Simulation summary

Calculations on HgZn2(SeH)Se2Cl (P21/m) with HSE06+D3 yield a theoretical least direct gap of 2.00 eV, a theoretical band gap with spin-orbit coupling of 1.94 eV, a density of 5.58 g/cm³ and an energy above competing phases of 36 meV/atom.
With DFT-HSE06, we obtain for tetragonal gadolinium molybdate a theoretical least direct gap of 5.10 eV and a theoretical band gap with spin-orbit coupling of 5.08 eV.